Compound; Space group; System; Functional; DOS within ~0.2 eV of EF [states/eV per atom]
SnTiS2Se2; P3m1; -; TPSS; 0.523
Al₂CuMg; Cmcm; [100], [010] shear strain component = +2.25%; DFT (r2SCAN); 0.265